| Formula | Space group | Method | Remark | Formation energy [eV per atom] |
|---|---|---|---|---|
| Hf2Zn | I4/mmm | HSE06 | doubtful: it includes the strain energy of another functional's geometry | -0.18 |